| formula | system | functional | remark | result |
|---|---|---|---|---|
| acidic Si–O hydrolysis (cluster: SiF3-OSi(OH)3, model for: SiO2, etchant: aq. H3O⁺) | microsolvated by 3 extra waters, 1 mol/L etchant, associative route | LC-ωPBE-D3(BJ)/SMD//B3LYP-D4 | this method missed its lab check; the change with temperature is unreliable; probably too high, as the hydronium must stay beside the bond | base-10 logarithm of the per-bond Eyring rate in s⁻¹ at 80 °C and an etchant concentration of 1 mol L⁻¹ 0.3; base-10 logarithm of the per-bond Eyring rate in s⁻¹ at 160 °C and an etchant concentration of 1 mol L⁻¹ 0.6 |
| aqueous cleavage of the Si-H bond of Si(SiH3)(CH3)(OH)-H (a cluster model of silicon with carbon) by HF2⁻ | microsolvated by 3 extra waters, 1 mol/L etchant, associative route | r2SCAN-D4/SMD//B3LYP-D4 | this method missed its lab check; the change with temperature is unreliable | base-10 logarithm of the per-bond Eyring rate in s⁻¹ at 80 °C and an etchant concentration of 1 mol L⁻¹ 3.0 |